With B2GP-PLYP-D3(BJ)//ωB97X-D3(BJ), we obtain for dissociative electron attachment to gas-phase SiBrI₂ yielding SiBrI⁻ + I (remark: not checked against measurements) a thermochemical threshold energy at 0 K of -0.02 eV.
Calculations on the gas-phase ion-pair formation e⁻ + Si(nBu)F3 → Si(nBu)F2⁺ + F⁻ + e⁻ with PBE0-D3(BJ)//ωB97X-D3(BJ) (remark: not checked against measurements) yield a thermochemical threshold energy at 0 K of 10.53 eV.
With r2SCAN-D4//ωB97X-D3(BJ), we obtain for the polar dissociation of an isolated C₂N₂ molecule to NCC⁻ and N⁺ by electron impact (parent molecule: cyanogen) (remark: not checked against measurements) a thermochemical threshold energy at 0 K of 20.21 eV.
Calculations on the electron-attachment-induced cleavage of vapor-phase IrO₂Br₂ into neutral IrOBr₂ and the atomic oxygen anion with CCSD(T)//ωB97X-D3(BJ) (remark: not checked against measurements; some of this molecule's thresholds have a large triples correction) yield a thermochemical threshold energy at 0 K of 1.90 eV.
With ωB97M-V//ωB97X-D3(BJ), we obtain for the gas-phase ion-pair formation e⁻ + CoCl3 → CoCl2⁺ + Cl⁻ + e⁻ (remark: not checked against measurements) a thermochemical threshold energy at 0 K of 8.84 eV.
With CCSD(T)//ωB97X-D3(BJ), we obtain for the gas-phase ion-pair formation e⁻ + Rh(allyl)(CO) → Rh(allyl)⁻ + CO⁺ + e⁻ (remark: not checked against measurements) a thermochemical threshold energy at 0 K of 15.61 eV.
With PBE0-D3(BJ)//ωB97X-D3(BJ), we obtain for the electron-attachment-induced cleavage of vapor-phase MoH₂Cl₄ into neutral MoH₂Cl₃ and the atomic chlorine anion (remark: not checked against measurements; the neutral has a lower form) a thermochemical threshold energy at 0 K of -1.60 eV.
With B2GP-PLYP-D3(BJ)//ωB97X-D3(BJ), we obtain for the gas-phase electron-impact dissociative ionization IrH₂F + e⁻ → H⁺ + IrHF + 2e⁻ (remark: not checked against measurements; a ground state's spin is unsure) a thermochemical threshold energy at 0 K of 16.69 eV.
Calculations on the gas-phase ion-pair formation e⁻ + BF3(SMe2) → BF3⁻ + Me2S⁺ + e⁻ with CCSD(T)//ωB97X-D3(BJ) (remark: not checked against measurements) yield a thermochemical threshold energy at 0 K of 9.66 eV.
With B2GP-PLYP-D3(BJ)//ωB97X-D3(BJ), we obtain for the formation of the SFBr⁺/F⁻ ion pair in electron collisions with free SF₂Br molecules (remark: not checked against measurements) a thermochemical threshold energy at 0 K of 8.12 eV.
Calculations on electron-impact cracking of AlF₂ gas to AlF⁺ + F + 2e⁻ with CCSD(T)//ωB97X-D3(BJ) (remark: not checked against measurements) yield a thermochemical threshold energy at 0 K of 14.20 eV.
With ωB97M-V//ωB97X-D3(BJ), we obtain for the gas-phase dissociative ionization e⁻ + SnClI3 → SnI3⁺ + Cl + 2 e⁻ (remark: not checked against measurements) a thermochemical threshold energy at 0 K of 11.15 eV.
Calculations on the gas-phase reaction e + SbF → F⁺ + Sb + 2e with CCSD(T)//ωB97X-D3(BJ) (remark: not checked against measurements) yield a thermochemical threshold energy at 0 K of 21.40 eV.
With ωB97M-V//ωB97X-D3(BJ), we obtain for the gas-phase ion-pair formation e⁻ + P(NMe2)2 → P(NMe2)⁺ + NMe2⁻ + e⁻ (remark: not checked against measurements) a thermochemical threshold energy at 0 K of 9.13 eV.
With r2SCAN-D4//ωB97X-D3(BJ), we obtain for the formation of the SbF⁺/Cl⁻ ion pair in electron collisions with free SbFCl molecules (remark: not checked against measurements) a thermochemical threshold energy at 0 K of 8.56 eV.
Calculations on the gas-phase dissociative ionization e⁻ + CuH → Cu + H⁺ + 2 e⁻ with B2GP-PLYP-D3(BJ)//ωB97X-D3(BJ) (remark: not checked against measurements) yield a thermochemical threshold energy at 0 K of 16.17 eV.